Relaxed structures from a DFT study of these cases:
- MoCl5 adsorbed on a full inhibitor layer of pyridine (bound by pyridine → C5H4N* + ½ H2; 5.2 per nm²) on bare cubic TaN(100), distorted
- the reaction MoCl5 → MoCl4* + Cl* at a full inhibitor layer of pyridine (bound by pyridine → C5H4N* + ½ H2; 5.2 per nm²) on bare cubic TaN(100), distorted
- the reaction [C5H4N]* + MoCl5 → Cl* + [C5H4N]MoCl4* at a full inhibitor layer of pyridine (bound by pyridine → C5H4N* + ½ H2; 5.2 per nm²) on bare cubic TaN(100), distorted
- MoCl5 adsorbed on a full inhibitor layer of pyridine (bound by pyridine → C5H4N* + ½ H2; 5.2 per nm²), less one molecule per cell, on bare cubic TaN(100), distorted
- the reaction MoCl5 → MoCl4* + Cl* at a full inhibitor layer of pyridine (bound by pyridine → C5H4N* + ½ H2; 5.2 per nm²), less one molecule per cell, on bare cubic TaN(100), distorted

They can include metastable forms and reference structures, such as a clean host or a free molecule. Learned potentials proposed many of the starting structures, and made any amorphous part.

A slab (C40Cl5H32MoN56Ta48, net moment 2 μB), relaxed in r2SCAN+rVV10 with the first 32 atoms held:
182
Lattice="12.4087 0 0 0 12.4087 0 0 0 27.5" pbc="T T F"
N 0 0 6
N 3.102 0 6
N 6.204 0 6
N 9.306 0 6
Ta 1.551 1.551 6
Ta 4.653 1.551 6
Ta 7.755 1.551 6
Ta 10.858 1.551 6
N 0 3.102 6
N 3.102 3.102 6
N 6.204 3.102 6
N 9.306 3.102 6
Ta 1.551 4.653 6
Ta 4.653 4.653 6
Ta 7.755 4.653 6
Ta 10.858 4.653 6
N 0 6.204 6
N 3.102 6.204 6
N 6.204 6.204 6
N 9.306 6.204 6
Ta 1.551 7.755 6
Ta 4.653 7.755 6
Ta 7.755 7.755 6
Ta 10.858 7.755 6
N 0 9.306 6
N 3.102 9.306 6
N 6.204 9.306 6
N 9.306 9.306 6
Ta 1.551 10.858 6
Ta 4.653 10.858 6
Ta 7.755 10.858 6
Ta 10.858 10.858 6
N 4.656 4.825 8.046
N 4.642 1.362 8.102
N 10.882 1.362 8.085
N 1.548 1.722 8.056
N 7.734 1.708 8.092
Ta 9.492 3.081 8.097
N 1.558 4.469 8.096
N 7.739 4.468 8.086
N 10.87 4.816 8.105
Ta 9.101 6.196 8.094
N 4.646 7.571 8.09
N 10.878 7.565 8.08
N 1.542 7.923 8.057
N 7.735 7.921 8.105
Ta 9.501 9.293 8.099
N 1.555 10.669 8.094
N 7.732 10.67 8.08
N 4.663 11.028 8.056
N 10.888 11.017 8.09
Ta 9.118 12.393 8.1
Ta 3.27 3.099 8.159
Ta 2.939 6.209 8.155
Ta 3.267 9.3 8.154
Ta 2.934 12.407 8.157
Ta 6.04 3.089 8.265
Ta 12.284 3.092 8.29
Ta 0.164 6.191 8.295
Ta 6.329 6.196 8.27
Ta 6.041 9.282 8.279
Ta 12.283 9.292 8.288
Ta 0.168 12.394 8.284
Ta 6.331 12.402 8.298
N 9.337 0 10.212
N 9.291 3.105 10.21
N 9.337 6.203 10.197
N 9.277 9.304 10.208
Ta 10.907 1.605 10.276
N 3.05 3.03 10.314
Ta 10.839 4.636 10.311
Ta 7.711 4.687 10.327
N 3.171 6.143 10.313
Ta 10.89 7.803 10.273
N 3.035 9.236 10.3
Ta 4.635 10.73 10.317
Ta 1.412 10.894 10.344
Ta 7.708 10.89 10.274
N 3.17 12.344 10.314
Ta 1.566 1.395 10.398
Ta 7.818 1.518 10.366
Ta 4.81 1.609 10.359
Ta 4.658 4.531 10.376
Ta 1.43 4.698 10.351
Ta 1.561 7.602 10.407
Ta 7.797 7.725 10.374
Ta 4.792 7.805 10.418
Ta 10.809 10.846 10.353
N 12.276 0.003 10.496
N 6.347 3.102 10.469
N 12.28 6.212 10.514
N 6.33 9.314 10.492
N 0.046 3.081 10.622
N 6.173 6.194 10.623
N 0.025 9.287 10.62
N 6.18 12.394 10.63
N 10.181 1.574 12.327
N 10.163 7.795 12.322
N 8.446 10.863 12.324
C 8.806 1.502 12.422
N 4.801 2.356 12.442
C 4.596 3.721 12.438
C 8.547 4.669 12.364
N 9.927 4.661 12.371
N 1.513 5.396 12.435
C 8.79 7.737 12.421
N 4.505 10.015 12.398
C 9.824 10.844 12.412
N 1.444 11.597 12.431
C 1.676 0.552 12.473
C 1.688 6.764 12.489
C 4.735 8.656 12.482
H 12.033 1.625 13.218
H 12.019 7.837 13.207
H 6.599 10.826 13.223
H 3.971 11.769 13.322
C 10.97 1.564 13.411
H 1.237 3.605 13.392
C 10.956 7.794 13.402
H 1.049 9.835 13.403
C 7.663 10.822 13.409
H 5.247 0.65 13.495
C 10.577 4.645 13.542
C 1.429 4.659 13.549
H 11.654 4.686 13.486
C 4.277 10.747 13.496
C 1.288 10.881 13.55
C 4.985 1.694 13.591
H 6.793 4.601 13.573
C 7.875 4.6 13.578
C 1.922 1.097 13.738
C 8.288 1.446 13.713
C 4.416 4.34 13.672
H 4.183 5.397 13.692
C 8.268 7.682 13.712
C 10.35 10.827 13.701
H 7.217 1.424 13.844
H 2.232 2.13 13.812
C 1.911 7.31 13.757
H 7.196 7.632 13.841
C 4.886 8.122 13.76
H 2.151 8.361 13.838
H 11.423 10.841 13.826
H 5.107 7.068 13.867
C 10.472 1.482 14.69
C 10.458 7.731 14.683
C 8.169 10.773 14.689
C 9.094 1.435 14.841
C 4.881 2.298 14.83
C 8.553 4.525 14.785
C 9.937 4.573 14.762
C 1.552 5.195 14.816
C 9.08 7.672 14.836
C 4.404 10.234 14.772
C 9.547 10.786 14.832
C 1.407 11.43 14.814
C 1.782 0.355 14.906
C 4.538 3.641 14.866
C 1.846 6.549 14.921
C 4.757 8.899 14.907
H 11.147 1.477 15.537
H 11.135 7.718 15.528
H 7.498 10.726 15.537
H 4.219 10.862 15.634
H 5.057 1.741 15.742
H 8.009 4.446 15.72
H 10.527 4.548 15.67
H 1.477 4.562 15.69
H 1.261 10.81 15.69
H 8.644 1.398 15.828
H 4.398 4.129 15.819
H 8.634 7.609 15.823
H 9.998 10.762 15.818
H 1.963 0.816 15.872
H 2.037 6.996 15.893
H 4.876 8.46 15.89
Cl 6.194 6.334 16.495
Cl 6.032 3.546 18.142
Cl 2.9 4.586 18.073
Cl 3.746 7.759 18.159
Mo 4.905 5.659 18.275
Cl 5.669 6.061 20.338

A slab (C40Cl5H32MoN56Ta48, net moment 2.4 μB), relaxed in r2SCAN+rVV10 with the first 32 atoms held:
182
Lattice="12.4087 0 0 0 12.4087 0 0 0 27.5" pbc="T T F"
N 0 0 6
N 3.102 0 6
N 6.204 0 6
N 9.306 0 6
Ta 1.551 1.551 6
Ta 4.653 1.551 6
Ta 7.755 1.551 6
Ta 10.858 1.551 6
N 0 3.102 6
N 3.102 3.102 6
N 6.204 3.102 6
N 9.306 3.102 6
Ta 1.551 4.653 6
Ta 4.653 4.653 6
Ta 7.755 4.653 6
Ta 10.858 4.653 6
N 0 6.204 6
N 3.102 6.204 6
N 6.204 6.204 6
N 9.306 6.204 6
Ta 1.551 7.755 6
Ta 4.653 7.755 6
Ta 7.755 7.755 6
Ta 10.858 7.755 6
N 0 9.306 6
N 3.102 9.306 6
N 6.204 9.306 6
N 9.306 9.306 6
Ta 1.551 10.858 6
Ta 4.653 10.858 6
Ta 7.755 10.858 6
Ta 10.858 10.858 6
N 4.653 1.356 8.067
N 10.881 1.384 8.095
N 1.56 1.734 8.096
N 7.729 1.698 8.091
Ta 9.472 3.093 8.097
N 1.545 4.465 8.058
N 7.722 4.484 8.086
N 4.645 4.833 8.081
N 10.885 4.808 8.099
Ta 2.93 6.205 8.15
Ta 9.121 6.186 8.096
N 4.66 7.564 8.053
N 10.882 7.582 8.09
N 1.561 7.936 8.095
N 7.736 7.906 8.103
Ta 9.486 9.294 8.092
N 1.553 10.668 8.062
N 7.732 10.685 8.089
N 4.642 11.037 8.098
N 10.887 11.009 8.094
Ta 9.132 12.395 8.095
Ta 2.921 0.001 8.158
Ta 3.278 3.096 8.153
Ta 3.284 9.295 8.156
Ta 0.169 0.005 8.266
Ta 6.034 3.105 8.25
Ta 12.294 3.09 8.325
Ta 0.171 6.213 8.274
Ta 6.319 6.196 8.312
Ta 6.038 9.302 8.262
Ta 12.298 9.294 8.313
Ta 6.316 12.395 8.326
N 9.342 0.016 10.202
N 9.274 3.116 10.209
N 9.353 6.217 10.199
N 9.277 9.321 10.196
N 3.15 0.027 10.312
Ta 7.698 1.503 10.33
Ta 4.668 1.649 10.325
Ta 10.811 1.617 10.32
N 3.056 3.128 10.298
Ta 10.923 4.614 10.297
Ta 1.548 4.727 10.311
N 3.164 6.23 10.301
Ta 10.827 7.812 10.307
N 3.057 9.327 10.305
Ta 10.915 10.826 10.326
Ta 1.527 10.927 10.314
Ta 7.79 10.907 10.307
Ta 1.421 1.458 10.425
Ta 4.796 4.608 10.4
Ta 7.814 4.699 10.381
Ta 1.44 7.666 10.431
Ta 7.713 7.714 10.35
Ta 4.678 7.833 10.382
Ta 4.781 10.794 10.357
N 6.335 3.098 10.454
N 12.288 6.196 10.492
N 6.337 9.302 10.469
N 12.277 12.403 10.478
N 6.163 0.005 10.665
N 0.047 3.094 10.663
N 6.186 6.206 10.667
N 0.045 9.296 10.657
N 10.171 4.67 12.335
C 8.522 1.564 12.365
N 9.899 1.641 12.386
N 4.561 2.401 12.396
C 8.797 4.73 12.418
N 1.692 5.401 12.383
C 8.589 7.779 12.377
N 9.969 7.826 12.356
C 4.594 8.638 12.443
N 8.681 10.907 12.365
C 10.06 10.899 12.362
N 1.615 11.611 12.391
C 1.448 0.57 12.512
C 4.793 3.761 12.465
C 1.526 6.764 12.519
N 4.734 10.013 12.454
H 2.127 3.566 13.196
H 2.011 9.783 13.227
H 3.989 0.677 13.338
H 12.012 4.712 13.257
C 1.92 4.603 13.434
C 10.948 4.765 13.428
H 11.727 7.996 13.4
H 6.746 1.626 13.541
C 4.315 1.692 13.503
H 11.607 1.854 13.507
C 10.652 7.958 13.499
C 1.784 10.818 13.454
H 6.946 10.971 13.454
C 8.021 10.998 13.522
C 7.827 1.666 13.563
C 10.53 1.796 13.556
H 6.868 7.788 13.65
C 7.946 7.862 13.604
C 4.822 10.664 13.621
C 10.72 11.049 13.576
H 11.8 11.071 13.578
H 5.006 11.725 13.557
C 4.968 4.303 13.734
C 8.258 4.871 13.693
H 4.302 6.922 13.676
C 4.445 7.992 13.665
C 1.336 1.055 13.817
H 7.189 4.948 13.82
C 1.475 7.239 13.832
H 5.222 5.347 13.863
H 1.179 2.112 13.986
H 1.312 8.293 14.01
C 10.43 4.921 14.692
C 1.9 5.063 14.735
C 10.038 8.047 14.731
C 8.646 11.124 14.745
C 8.485 1.841 14.77
C 9.868 1.891 14.765
C 4.441 2.217 14.777
C 9.05 4.973 14.827
C 8.655 7.996 14.79
C 10.029 11.175 14.771
C 1.693 11.287 14.752
C 1.426 0.227 14.932
C 4.843 3.54 14.891
C 1.639 6.409 14.935
C 4.505 8.67 14.879
C 4.729 10.038 14.851
H 11.099 4.999 15.541
H 4.237 1.6 15.644
H 2.095 4.391 15.559
H 10.645 8.149 15.623
H 1.834 10.613 15.587
H 8.048 11.196 15.645
H 7.927 1.945 15.695
H 10.44 2.033 15.672
H 8.112 8.009 15.73
H 10.564 11.301 15.706
H 5.033 4.022 15.845
H 8.562 5.129 15.785
H 4.448 8.111 15.806
H 4.821 10.622 15.759
H 1.324 0.643 15.926
H 1.603 6.813 15.941
Cl 6.14 6.275 16.265
Cl 0.21 2.905 17.121
Cl 3.085 0.893 18.146
Cl 3.373 4.436 18.101
Mo 1.915 2.806 18.643
Cl 0.848 3.096 20.619

A slab (C40Cl5H32MoN56Ta48, net moment 2.5 μB), relaxed in r2SCAN+rVV10 with the first 32 atoms held:
182
Lattice="12.4087 0 0 0 12.4087 0 0 0 27.5" pbc="T T F"
N 0 0 6
N 3.102 0 6
N 6.204 0 6
N 9.306 0 6
Ta 1.551 1.551 6
Ta 4.653 1.551 6
Ta 7.755 1.551 6
Ta 10.858 1.551 6
N 0 3.102 6
N 3.102 3.102 6
N 6.204 3.102 6
N 9.306 3.102 6
Ta 1.551 4.653 6
Ta 4.653 4.653 6
Ta 7.755 4.653 6
Ta 10.858 4.653 6
N 0 6.204 6
N 3.102 6.204 6
N 6.204 6.204 6
N 9.306 6.204 6
Ta 1.551 7.755 6
Ta 4.653 7.755 6
Ta 7.755 7.755 6
Ta 10.858 7.755 6
N 0 9.306 6
N 3.102 9.306 6
N 6.204 9.306 6
N 9.306 9.306 6
Ta 1.551 10.858 6
Ta 4.653 10.858 6
Ta 7.755 10.858 6
Ta 10.858 10.858 6
N 4.654 4.83 8.049
N 4.639 1.37 8.104
N 10.876 1.371 8.088
N 1.546 1.729 8.059
N 7.734 1.713 8.093
Ta 9.488 3.091 8.093
N 1.556 4.478 8.102
N 7.736 4.474 8.09
N 10.868 4.824 8.106
Ta 9.1 6.202 8.095
N 4.645 7.577 8.086
N 10.874 7.574 8.083
N 1.538 7.931 8.053
N 7.732 7.926 8.105
Ta 9.496 9.3 8.098
N 1.551 10.677 8.09
N 7.726 10.677 8.081
N 4.659 11.034 8.057
N 10.886 11.024 8.089
Ta 9.117 12.395 8.096
Ta 2.931 0.005 8.155
Ta 3.266 3.105 8.158
Ta 2.938 6.216 8.151
Ta 3.265 9.305 8.152
Ta 6.325 0 8.301
Ta 6.039 3.094 8.273
Ta 12.284 3.1 8.295
Ta 0.16 6.198 8.294
Ta 6.327 6.201 8.27
Ta 6.037 9.288 8.279
Ta 12.279 9.3 8.29
Ta 0.164 12.403 8.283
N 9.329 0.011 10.206
N 9.287 3.112 10.204
N 9.335 6.211 10.196
N 9.273 9.314 10.208
Ta 10.905 1.619 10.279
N 3.05 3.049 10.315
Ta 10.84 4.644 10.315
Ta 7.712 4.697 10.338
N 3.168 6.156 10.304
Ta 10.89 7.813 10.282
N 3.032 9.252 10.296
Ta 4.63 10.749 10.317
Ta 1.404 10.908 10.339
Ta 7.698 10.9 10.275
N 3.162 12.36 10.313
Ta 1.558 1.411 10.399
Ta 7.806 1.529 10.363
Ta 4.803 1.626 10.368
Ta 4.664 4.547 10.385
Ta 1.425 4.715 10.362
Ta 1.555 7.625 10.391
Ta 7.796 7.737 10.378
Ta 4.789 7.818 10.419
Ta 10.799 10.858 10.354
N 12.268 0.015 10.491
N 6.346 3.113 10.481
N 12.278 6.226 10.514
N 6.326 9.325 10.49
N 6.172 0 10.634
N 0.045 3.095 10.631
N 6.175 6.21 10.63
N 0.018 9.304 10.621
N 10.162 1.579 12.32
N 10.163 7.801 12.326
N 8.431 10.865 12.321
C 8.791 1.498 12.41
N 9.948 4.644 12.367
C 8.568 4.67 12.368
N 1.527 5.445 12.448
C 8.789 7.738 12.418
N 4.49 10.033 12.397
C 9.807 10.844 12.414
N 1.427 11.607 12.421
C 1.66 0.558 12.477
N 4.781 2.372 12.451
C 4.605 3.744 12.454
C 1.703 6.812 12.467
C 4.738 8.677 12.478
H 12.01 1.629 13.222
H 12.011 7.823 13.23
H 6.58 10.803 13.212
H 3.926 11.771 13.336
C 10.948 1.547 13.406
C 10.946 7.774 13.414
H 1.003 9.839 13.369
C 7.643 10.793 13.401
H 5.177 0.657 13.507
H 1.302 3.679 13.47
C 10.607 4.58 13.531
H 11.685 4.586 13.466
C 4.257 10.755 13.501
C 1.252 10.88 13.53
C 4.946 1.709 13.6
C 7.905 4.613 13.585
C 1.486 4.739 13.585
H 6.826 4.672 13.605
C 1.882 1.095 13.748
C 8.265 1.399 13.694
C 4.478 4.369 13.688
H 4.312 5.438 13.722
C 1.964 7.397 13.707
C 8.257 7.631 13.699
C 4.926 8.144 13.749
H 2.209 8.448 13.747
C 10.329 10.792 13.702
H 7.193 1.363 13.816
H 2.177 2.131 13.839
H 7.19 7.534 13.839
H 11.4 10.806 13.834
H 5.184 7.101 13.887
C 10.446 1.419 14.679
C 10.436 7.67 14.689
C 8.146 10.702 14.68
C 9.069 1.352 14.823
C 4.868 2.316 14.84
C 8.591 4.514 14.788
C 9.975 4.504 14.755
C 1.653 5.311 14.832
C 9.059 7.587 14.832
C 4.415 10.24 14.775
C 9.522 10.714 14.829
C 1.352 11.418 14.799
C 1.72 0.343 14.908
C 4.596 3.675 14.891
C 1.943 6.666 14.888
C 4.813 8.918 14.9
H 11.118 1.392 15.525
H 11.107 7.631 15.538
H 7.473 10.621 15.524
H 4.229 10.871 15.636
H 5.022 1.726 15.736
H 10.569 4.43 15.659
H 8.036 4.5 15.72
H 1.602 4.697 15.72
H 1.17 10.803 15.671
H 8.627 1.269 15.809
H 4.549 4.221 15.826
H 2.165 7.142 15.837
H 8.579 7.453 15.797
H 9.971 10.667 15.815
H 1.856 0.803 15.88
H 5.019 8.44 15.854
Cl 6.109 6.228 16.228
Cl 0.585 2.874 17.274
Cl 11.622 12.03 17.751
Cl 9.603 2.684 18.132
Mo 11.572 1.703 18.677
Cl 11.897 1.317 20.888

A slab (C35Cl5H28MoN55Ta48, net moment 3.1 μB), relaxed in r2SCAN+rVV10 with the first 32 atoms held:
172
Lattice="12.4087 0 0 0 12.4087 0 0 0 27.5" pbc="T T F"
N 0 0 6
N 3.102 0 6
N 6.204 0 6
N 9.306 0 6
Ta 1.551 1.551 6
Ta 4.653 1.551 6
Ta 7.755 1.551 6
Ta 10.858 1.551 6
N 0 3.102 6
N 3.102 3.102 6
N 6.204 3.102 6
N 9.306 3.102 6
Ta 1.551 4.653 6
Ta 4.653 4.653 6
Ta 7.755 4.653 6
Ta 10.858 4.653 6
N 0 6.204 6
N 3.102 6.204 6
N 6.204 6.204 6
N 9.306 6.204 6
Ta 1.551 7.755 6
Ta 4.653 7.755 6
Ta 7.755 7.755 6
Ta 10.858 7.755 6
N 0 9.306 6
N 3.102 9.306 6
N 6.204 9.306 6
N 9.306 9.306 6
Ta 1.551 10.858 6
Ta 4.653 10.858 6
Ta 7.755 10.858 6
Ta 10.858 10.858 6
Ta 2.926 0.009 8.15
Ta 9.137 0.066 8.121
N 4.654 1.378 8.063
N 10.902 1.383 8.098
N 1.555 1.732 8.101
N 7.702 1.743 8.065
Ta 9.471 3.093 8.105
N 1.539 4.466 8.053
N 7.733 4.496 8.089
N 4.656 4.84 8.081
N 10.885 4.81 8.097
Ta 9.129 6.202 8.102
N 4.662 7.571 8.059
N 10.908 7.558 8.072
N 1.568 7.925 8.096
N 7.737 7.921 8.107
Ta 9.5 9.259 8.11
N 1.562 10.673 8.059
N 7.797 10.697 8.112
N 4.638 11.045 8.08
N 10.842 11.026 8.129
Ta 3.268 3.108 8.154
Ta 2.942 6.193 8.16
Ta 3.283 9.292 8.161
Ta 6.038 9.299 8.228
Ta 0.179 0.02 8.272
Ta 6.316 0.014 8.274
Ta 6.035 3.122 8.275
Ta 12.287 3.093 8.321
Ta 0.179 6.207 8.296
Ta 6.329 6.209 8.314
Ta 12.305 9.287 8.27
N 9.28 3.103 10.232
N 9.357 6.227 10.22
Ta 10.967 10.795 10.184
Ta 7.709 10.925 10.17
N 3.163 0.043 10.303
Ta 7.746 1.499 10.327
Ta 10.806 1.567 10.319
Ta 4.674 1.692 10.325
N 3.048 3.129 10.306
Ta 10.905 4.615 10.299
Ta 1.562 4.738 10.315
N 3.179 6.254 10.322
Ta 10.832 7.812 10.289
N 3.066 9.345 10.316
N 9.304 9.399 10.264
Ta 4.795 10.821 10.324
Ta 1.538 10.95 10.309
N 9.335 12.324 10.286
Ta 1.423 1.448 10.443
Ta 4.779 4.634 10.397
Ta 7.796 4.695 10.37
Ta 1.448 7.641 10.449
Ta 7.758 7.724 10.36
Ta 4.686 7.886 10.402
N 6.355 9.304 10.435
N 6.346 3.105 10.467
N 12.283 6.187 10.505
N 12.27 12.386 10.516
N 6.174 0.036 10.62
N 0.033 3.087 10.644
N 0.06 9.292 10.619
N 6.196 6.239 10.661
C 8.571 1.424 12.391
N 9.946 1.504 12.391
N 4.585 2.423 12.4
C 8.745 4.724 12.42
N 10.119 4.674 12.351
N 1.671 5.381 12.391
C 8.653 7.895 12.405
N 10.029 7.963 12.363
N 4.896 10.108 12.411
N 1.637 11.596 12.393
C 1.505 0.553 12.535
C 4.758 3.791 12.46
C 1.523 6.745 12.543
C 4.649 8.75 12.464
H 2.049 3.528 13.172
H 1.99 9.741 13.187
H 11.944 4.723 13.302
H 11.804 8.36 13.322
H 4.154 0.659 13.361
C 1.857 4.561 13.433
C 1.801 10.777 13.439
H 5.545 11.805 13.372
C 10.626 1.461 13.544
H 11.699 1.542 13.459
C 4.413 1.697 13.511
C 10.876 4.75 13.457
C 10.732 8.311 13.452
C 5.188 10.795 13.524
H 6.841 1.273 13.632
C 7.923 1.3 13.618
C 8.025 8.163 13.621
C 4.903 4.353 13.724
C 8.182 4.813 13.69
H 6.947 8.092 13.678
C 4.469 8.192 13.727
H 7.108 4.853 13.78
H 5.074 5.419 13.81
H 4.21 7.145 13.804
C 1.456 1.021 13.853
C 1.481 7.202 13.865
H 1.324 2.077 14.04
H 1.36 8.258 14.063
C 10.337 4.847 14.722
C 1.823 4.999 14.741
C 10.134 8.6 14.664
C 1.764 11.225 14.746
C 8.626 1.245 14.815
C 10.011 1.321 14.774
C 4.555 2.232 14.777
C 8.954 4.864 14.843
C 8.751 8.514 14.753
C 5.057 10.252 14.787
C 4.862 3.58 14.878
C 4.613 8.941 14.892
C 1.561 0.174 14.952
C 1.612 6.353 14.96
H 10.746 8.878 15.513
H 1.99 4.313 15.56
H 10.991 4.901 15.584
H 1.904 10.532 15.566
H 10.612 1.297 15.674
H 4.446 1.61 15.657
H 8.24 8.716 15.687
H 5.279 10.849 15.663
H 8.103 1.166 15.761
H 5.057 4.011 15.849
H 8.474 4.926 15.814
H 4.427 8.495 15.862
H 1.514 0.577 15.957
H 1.602 6.746 15.972
Cl 6.212 6.518 16.379
Cl 3.227 4.321 18.008
Cl 3.562 7.591 18.036
Cl 6.482 3.785 18.111
Mo 5.041 5.699 18.183
Cl 5.732 6.265 20.233

A slab (C35Cl5H28MoN55Ta48, net moment 1.5 μB), relaxed in r2SCAN+rVV10 with the first 32 atoms held:
172
Lattice="12.4087 0 0 0 12.4087 0 0 0 27.5" pbc="T T F"
N 0 0 6
N 3.102 0 6
N 6.204 0 6
N 9.306 0 6
Ta 1.551 1.551 6
Ta 4.653 1.551 6
Ta 7.755 1.551 6
Ta 10.858 1.551 6
N 0 3.102 6
N 3.102 3.102 6
N 6.204 3.102 6
N 9.306 3.102 6
Ta 1.551 4.653 6
Ta 4.653 4.653 6
Ta 7.755 4.653 6
Ta 10.858 4.653 6
N 0 6.204 6
N 3.102 6.204 6
N 6.204 6.204 6
N 9.306 6.204 6
Ta 1.551 7.755 6
Ta 4.653 7.755 6
Ta 7.755 7.755 6
Ta 10.858 7.755 6
N 0 9.306 6
N 3.102 9.306 6
N 6.204 9.306 6
N 9.306 9.306 6
Ta 1.551 10.858 6
Ta 4.653 10.858 6
Ta 7.755 10.858 6
Ta 10.858 10.858 6
N 4.663 4.824 8.003
N 4.654 11.034 8.031
N 4.653 1.384 8.124
N 10.873 1.365 8.057
N 1.534 1.733 8.068
N 7.744 1.692 8.149
Ta 9.452 3.078 8.127
N 1.545 4.472 8.085
N 7.725 4.466 8.069
N 10.872 4.823 8.079
Ta 2.941 6.217 8.13
Ta 9.111 6.186 8.095
N 4.647 7.575 8.096
N 10.877 7.572 8.076
N 1.547 7.928 8.075
N 7.73 7.914 8.115
Ta 9.485 9.287 8.134
N 1.561 10.67 8.054
N 7.742 10.656 8.07
N 10.861 11.029 8.1
Ta 6.367 12.406 8.135
Ta 9.105 12.403 8.136
Ta 2.955 0.024 8.21
Ta 3.269 3.093 8.16
Ta 3.269 9.309 8.191
Ta 0.188 12.401 8.194
Ta 6.033 3.081 8.278
Ta 12.256 3.103 8.28
Ta 0.168 6.201 8.304
Ta 6.34 6.188 8.269
Ta 6.026 9.285 8.263
Ta 12.278 9.302 8.282
N 6.221 0.045 10.23
N 9.325 6.216 10.207
N 9.282 0.037 10.298
Ta 10.888 1.671 10.271
N 3.062 3.024 10.323
N 9.219 3.018 10.269
Ta 4.634 4.627 10.281
Ta 7.709 4.627 10.314
Ta 1.433 4.677 10.32
Ta 10.804 4.664 10.293
N 3.167 6.196 10.307
Ta 10.855 7.832 10.277
N 9.309 9.359 10.288
Ta 4.631 10.762 10.285
Ta 7.736 10.84 10.27
Ta 1.527 10.859 10.289
Ta 10.949 10.858 10.273
N 12.36 0.045 10.379
Ta 1.658 1.355 10.441
Ta 1.536 7.563 10.441
Ta 7.796 7.71 10.385
N 3.031 9.212 10.357
N 6.318 9.306 10.448
N 3.268 12.395 10.377
N 6.329 3.075 10.527
N 12.255 6.197 10.507
Ta 4.765 7.876 10.476
N 0.058 3.07 10.558
N 6.179 6.235 10.584
N 0.069 9.265 10.564
Ta 4.761 1.719 10.763
Ta 7.853 1.489 10.89
N 10.136 7.807 12.336
N 10.471 1.724 12.374
C 4.449 4.219 12.395
C 8.538 4.67 12.36
N 9.915 4.674 12.355
N 1.506 5.305 12.409
C 8.769 7.74 12.423
N 4.56 10.164 12.384
N 1.562 11.464 12.359
C 1.714 0.416 12.511
C 1.632 6.676 12.52
C 4.746 8.807 12.555
Cl 6.286 1.021 12.695
C 9.066 1.53 12.693
N 4.381 2.898 12.691
Cl 7.714 10.699 12.774
Cl 10.883 10.97 12.755
H 12.353 1.793 13.104
H 4.425 6.186 13.132
H 1.176 9.615 13.132
H 11.97 7.971 13.247
H 4.211 12.023 13.173
C 11.319 1.608 13.343
H 1.325 3.454 13.262
H 11.659 4.787 13.438
C 4.445 5.151 13.427
C 10.906 7.931 13.427
C 1.383 10.641 13.399
C 4.443 10.998 13.423
C 1.424 4.509 13.483
C 10.584 4.751 13.514
H 6.799 4.701 13.589
C 7.88 4.712 13.588
C 8.219 7.815 13.701
C 1.819 0.858 13.838
C 1.765 7.17 13.826
H 7.145 7.781 13.799
C 4.926 8.39 13.879
H 1.981 1.909 14.034
C 8.7 1.885 14.018
C 4.362 2.512 13.985
H 1.978 8.218 13.979
H 5.148 7.358 14.093
H 4.325 1.452 14.187
H 7.689 2.17 14.26
Mo 9.228 12.099 14.304
C 10.899 1.207 14.652
C 9.963 4.806 14.743
C 10.383 8.02 14.694
C 4.597 10.597 14.732
C 1.42 11.07 14.707
C 4.462 4.767 14.752
C 8.575 4.787 14.781
C 1.425 4.994 14.773
C 9.002 7.978 14.83
C 1.682 0.007 14.926
C 1.622 6.36 14.943
C 4.423 3.403 15.035
C 4.883 9.263 14.957
C 9.615 1.706 15.064
H 11.647 0.967 15.394
H 11.038 8.152 15.543
H 1.24 10.378 15.518
H 4.525 11.317 15.533
H 1.314 4.315 15.61
H 10.565 4.88 15.64
H 4.498 5.5 15.552
H 8.044 4.831 15.728
Cl 7.308 12.185 15.735
H 8.544 8.086 15.807
H 1.755 0.397 15.936
H 1.683 6.789 15.938
H 4.434 3.024 16.049
H 5.071 8.901 15.962
H 9.368 1.937 16.092
Cl 10.287 10.864 16.051
